When B_In in wurtzite indium(III) nitride (P6_3mc, No. 186) (off-site B, q = +1, total spin moment 1 μB) is calculated with r2SCAN meta-GGA, the B displacement from the ideal lattice site is 0.62 Å. When B on In's site in bixbyite In2O3 (Ia-3) (C2-symmetric In site, charge +2, B relaxed off the site) is calculated with r2SCAN meta-GGA, the B displacement from the ideal lattice site is 0.82 Å.